We ran AM05 on TeSe₂ (#96) ((110) plane strained biaxially by +2%) and found that its direction-averaged hole mass m_h (harmonic mean) is 0.499 m0.